With ωB97X-D3(BJ), we obtain for gaseous [NbF5]2 (name: niobium pentafluoride dimer) a r(Nb-Nb) of 3.403 Å and a smallest Nb–F separation of 1.824 Å.